Simulation summary

Compound  Space group  Method  Remark  Mixing energy relative to Ni and Fe in the Fm-3m structure [meV atom⁻¹]
L12 Fe3Ni  -  SCAN  doubtful: it includes the strain energy of another functional's geometry  -170.9
L12 FeNi3  Pm-3m, cubic  SCAN  doubtful: it includes the strain energy of another functional's geometry  -209.4